Computed values

According to r²SCAN+DMFT at 600 K with a fixed double counting, LiMn3Ge2Te6 (R-3m) (double counting: fixed, bands: r2scan, kelvin: 600) has a change in resistivity ρ on lowering the assumed scattering rate from Γ to Γ/10 of 10 %, a paramagnetic PF (DMFT, 600 K) of 4.4 μW/(cm K²) and an electronic contribution to the thermal conductivity of the paramagnetic phase at 600 K (DMFT) of 3.3 W m⁻¹ K⁻¹.

According to r²SCAN+DMFT at 600 K with a fixed double counting, Ti5V2MnFe16Si8 (I4/mmm) (double counting: fixed, bands: r2scan, kelvin: 600) has a change in resistivity ρ on lowering the assumed scattering rate from Γ to Γ/10 of 60 %.